First-principles data

According to transition-state theory on r2SCAN+rVV10, the reaction [C7H5O]* + HfCp(NMe2)3 → NMe2* + [C7H5O]Hf(C5H5)(NMe2)2* (HfCp(NMe2)3 = (cyclopentadienyl)tris(dimethylamido)hafnium) at a full inhibitor layer of benzaldehyde (bound by benzaldehyde → C7H5O* + ½ H2; 2.5 per nm²), less one molecule per cell, on clean ruthenium (0001) surface (1.57 nm² cell, gas at 10 Pa) (remark: not checked against measurements; an unconfirmed saddle; with estimated vibrations) has a log10 of the attempt frequency for reaction from the adsorbed state in s⁻¹ at 250 °C of 8.4 and a log10 of the rate constant from the adsorbed state in s⁻¹ at 250 °C of -1.9.
At the rev-vdW-DF2 level, an ordered monolayer of the phosphonic acid C8H19O3P (R-PO(OH)2 → RPO3H* + H*, R = octyl, H* on a surface anion) on clean monoclinic HfO₂(1̄11) (4.58 molecules per nm², 2 per cell) (remark: this kind of calculation missed its lab check; a proton has passed between the heads, so the equation gives their average form) shows a d_SAM (top uncoated-surface atom to top adsorbate atom, excl. H) of 12.2 Å.
At the r2SCAN level, F on O's site in amorphous InGaZnO4 of low density (4.75 g/cm³) (charge -1, as a fluoride ion, with two electrons trapped near it, with F bonded to Ga at 1.84 Å, In at 2.28 Å, In at 2.56 Å) (remark: a learned potential made the glass) shows a highest harmonic LVM wavenumber of the defect in a rigid host of 477 cm-1 and a Bader charge q_Bader of that F of -0.79 e.
At the rev-vdW-DF2 level, the surface reaction Mo(HCl)(NH)Cl(ads) → Mo(NH)Cl(ads) + HCl(ads) on Mo/N-terminated β-Mo₂N(001) (remark: this method puts whole depositions too far uphill) shows a reaction energy at infinite separation of the adsorbed species of -0.08 eV.
At the PBEsol ΔSCF on r2SCAN+rVV10 geometries level, a C atom (in C10H25HfN2O; bonded to 3 H and N; C-N 1.45 Å) of the adsorbed product of the step O-Hf(NEtMe)3* + tBuOH → O-Hf(NEtMe)2(OtBu)* + HNEtMe (earlier: Hf(NEtMe)4 binds at O-H and loses NEtMe as HNEtMe) on α-cristobalite SiO₂(101) surface with 4.9 single silanol groups per nm² (coverage 0.61 per nm²) (remark: its lab check passed, but had no case like this; the product may have lower forms) shows a C 1s BE (vs. E_vac of the adsorbate-free surface, one-point calibration to experiment) of 290.89 eV.
At the r2SCAN on r2SCAN+rVV10 geometries level, reacted HCOOH (inserted into a surface Si-Si bond) on silicon (100) surface (2×1) whose dimers each carry one hydrogen atom and one OH group, with all the groups on the same side of the row (coverage 0.85 per nm²) (remark: other products may be lower) shows a vacuum-level shift upon adsorption (vs. the adsorbate-free surface) of -0.25 eV.
According to rev-vdW-DF2, the reaction CH3C(CH)OH* → CH3C(CH)O* + H* on Mo(110) (remark: not checked against measurements) has a reaction energy at infinite separation of the adsorbed species of -1.04 eV.
According to rev-vdW-DF2//r2SCAN+rVV10, the reaction SiHCl(g) → SiHCl* (addition to dangling bonds; the Si atom bridges the two sites) at two bonded surface atoms (bare Ge and bare Ge) on otherwise H-terminated Si(110) (1.25 nm² cell) (remark: not checked against measurements) has a reaction energy relative to the separated reactants of -2.05 eV.
According to DD-r2SCAN, an Ag interstitial in beta-silicon nitride (net spin 1 μB at charge 0 and 0 μB at charge -1) (remark: such barriers missed their lab check, and real ones can be far lower) has an electron capture barrier Eb (classical, CCD, initial charge state q = 0) of 0.27 eV and a non-radiative electron-capture barrier by Marcus theory, starting from charge state 0 of 0.08 eV.
At the PBEsol level, Kᵢ migration in sapphire (alumina) (path: the lowest for long-range travel within one plane, charge +1) (remark: a rival form or path lies close; not checked against measurements) shows a lowest principal component of the activation elastic dipole tensor, transition state minus the orientation average of the ground state (positive if the crystal expands) of -12.2 eV, a ΔP2 (ΔP1 ≤ ΔP2 ≤ ΔP3), principal values of the saddle-point elastic dipole minus the orientation-averaged ground-state dipole, positive = expansive of -5.8 eV and a maximum eigenvalue of the elastic dipole difference P_saddle − ⟨Pgs⟩, with ⟨ ⟩ the average over orientations (positive = expansive) of 9.1 eV.
At the transition-state theory on RPBE with PBEsol's prefactor level, a single Mo adatom on two layers of pseudomorphic Co on Cu(100) (remark: not checked against measurements; functionals disagree on its spin; the added element's arrangement is assumed; the prefactor is assumed, and may be tenfold off) shows an adatom-surface atom exchange rate per path at 25 °C of 110000 s⁻¹, an adatom-surface atom exchange rate per path at 100 °C of 3e+06 s⁻¹, an adatom-surface atom exchange rate per path at 250 °C of 1.3e+08 s⁻¹ and an adatom-surface atom exchange rate per path at 400 °C of 1.1e+09 s⁻¹.
According to LAK on r2SCAN geometries, a Zn atom (bonded to 4 O; 2.60 Å from the defect) at an O vacancy holding two H (charge +2; as one H on metal and a hydroxyl; the missing O was bonded to 3 Ga; nearest metals Ga at 1.8 Å, Ga at 1.9 Å, Ga at 2.2 Å, Ga at 3.4 Å and Ga at 3.7 Å) in amorphous ternary oxide containing gallium and zinc in a mole ratio of 5 to 1 (remark: such values missed their lab check; a learned potential made the glass) has a C_Q (e²qQ/h) of ⁶⁷Zn of -25.5 MHz.